Simulation summary

r²SCAN+rVV10 run on Si dangling bond back-bonded to three Si atoms near the Si2N2O/Si(001) interface, 1.0 Å into the Si from interface 2, total charge 0, reaction: Si-H + H2O → Si-OH + H2 (remark: one path at one site in one model; the bonds that change differ from those named; not checked against measurements) finished: initial-state energy EIS referenced to the isolated neutral passivated dangling bond and H2O(g) = 0.09 eV, energy of the activated complex (ref. charge-neutral passivated site alone and free H2O) = 1.36 eV, product-state energy referenced to the isolated neutral passivated defect and gaseous H2O = 0.15 eV